Computed values

- ZrMoP in P-62m: r²SCAN, for the best-conducting or the mean polarisation first plasmon energy E$_p$ (best-conducting or mean polarisation) 21.10 eV
- HfSb in Cmcm: r²SCAN, for the best-conducting or the mean polarisation first plasmon energy E$_p$ (best-conducting or mean polarisation) 17.80 eV
- Zr$_3$InC in Pm-3m: r²SCAN, for the best-conducting or the mean polarisation first plasmon energy E$_p$ (best-conducting or mean polarisation) 15.37 eV
- Y2Mg2In in I4/mmm: r²SCAN, for the best-conducting or the mean polarisation first plasmon energy E$_p$ (best-conducting or mean polarisation) 12.02 eV